* K₂MgIr₈Al₅Ge₂ (space group I4/mmm, #139): r2SCAN+rVV10 average surface energy of the equilibrium crystal shape 0.44 J m⁻², dominant facet family's share of the equilibrium crystal shape (ECS) area 84 %, flatness of the equilibrium crystal habit 10.16, elongation of the Wulff shape 1, degree of sphericity of the equilibrium crystal habit 0.44
* CsTi₂₈B₃₂O₈N₈ (space group P-6m2, #187): r2SCAN+rVV10 average surface energy of the equilibrium crystal shape 0.78 J m⁻², dominant facet family's share of the equilibrium crystal shape (ECS) area 80 %, flatness of the equilibrium crystal habit 8.54, elongation of the Wulff shape 1, degree of sphericity of the equilibrium crystal habit 0.49
* Cs₂Hf₉N₁₂ (space group P2₁/c, #14): r2SCAN+rVV10 average surface energy of the equilibrium crystal shape 0.89 J m⁻², dominant facet family's share of the equilibrium crystal shape (ECS) area 65 %, flatness of the equilibrium crystal habit 3.91, elongation of the Wulff shape 1.08, degree of sphericity of the equilibrium crystal habit 0.66, E_form (5 nm NP) -1.619 eV per atom
* V₂Ga₂C (space group P6₃/mmc, #194): DFT-r2SCAN average surface energy of the equilibrium crystal shape 1.70 J m⁻², dominant facet family's share of the equilibrium crystal shape (ECS) area 54 %, flatness of the equilibrium crystal habit 1.01, elongation of the Wulff shape 1, degree of sphericity of the equilibrium crystal habit 0.89, E_form (5 nm NP) -0.282 eV per atom
* Ti₇Tl₂B₁₂ (space group P-6m2, #187): DFT-r2SCAN average surface energy of the equilibrium crystal shape 0.78 J m⁻², dominant facet family's share of the equilibrium crystal shape (ECS) area 81 %, elongation of the Wulff shape 1
* scheelite-type BaMoO₄ (space group I4₁/a, #88): DFT-r2SCAN average surface energy of the equilibrium crystal shape 0.50 J m⁻², dominant facet family's share of the equilibrium crystal shape (ECS) area 46 %, flatness of the equilibrium crystal habit 1.18, elongation of the Wulff shape 1, degree of sphericity of the equilibrium crystal habit 0.93, E_form (5 nm NP) -2.693 eV per atom
* RbSn₂As₂ (space group R-3m, #166): r2SCAN+rVV10 average surface energy of the equilibrium crystal shape 0.51 J m⁻², flatness of the equilibrium crystal habit 1.01, elongation of the Wulff shape 1, degree of sphericity of the equilibrium crystal habit 0.93, E_form (5 nm NP) -0.238 eV per atom
* CuZn5S5Cl (space group Pmc21): r2SCAN+rVV10 average surface energy of the equilibrium crystal shape 0.37 J m⁻², dominant facet family's share of the equilibrium crystal shape (ECS) area 63 %, flatness of the equilibrium crystal habit 2.89, E_form (5 nm NP) -0.824 eV per atom